Calculated properties

Formula  Space group  Case  Theory  Calculated band gap E_g [eV]
NiAg2Al4(100) surface  I4mm  5.7 Å film  HSE06  0.0